First-principles data

When TiLiRbS3 [C2/c, no. 15] is calculated with r2SCAN, the effective mass of electrons is 1.10 m₀.
When VZn2O4 [P4_122, no. 91] is calculated with r²SCAN+U, the effective mass of electrons is 29.00 m₀.
We ran r²SCAN+rVV10 on Cs2CaCd2Se4 [C2/m] and found that its effective mass of electrons is 0.26 m₀.
When C7H6ClNO2 [P-1, no. 2] is calculated with r²SCAN+rVV10, the effective mass of electrons is 7.50 m₀.
When Ce2Cs2O5 [C2/m, no. 12] is calculated with r2SCAN, the effective mass of electrons is 32.00 m₀.
When double perovskite NbNdBa2O6 is calculated with r2SCAN, the effective mass of electrons is 0.75 m₀.
We ran r2SCAN on CsScC2O6 [C2/c, no. 15] and found that its effective mass of electrons is 1.20 m₀.
We ran r2SCAN on WTaTlO6 [Ima2, no. 46] and found that its effective mass of electrons is 2.20 m₀.
When Ra2HgO2Br2 [C2/m] is calculated with r²SCAN+rVV10, the effective mass of electrons is 0.45 m₀.
We ran r2SCAN on ZnHgS2 [R3m, no. 160] and found that its effective mass of electrons is 0.12 m₀.
We ran r²SCAN+rVV10 on Sn2InBiS5 [Cmc2_1, no. 36] and found that its effective mass of electrons is 0.43 m₀.
We ran r²SCAN+rVV10 on KHgSbBr6 [P312] and found that its effective mass of electrons is 0.73 m₀.
We ran r2SCAN on SnCa2O4 [Pccn, no. 56] and found that its effective mass of electrons is 0.44 m₀.
We ran r²SCAN+rVV10 on SnInAgSe4 [I-4, no. 82] and found that its effective mass of electrons is 0.15 m₀.
We ran r²SCAN+rVV10 on Sb2OS2 [P4/nmm] and found that its effective mass of electrons is 0.24 m₀.
We ran r2SCAN on Na5H7S4O18 [P-1, no. 2] and found that its effective mass of electrons is 0.54 m₀.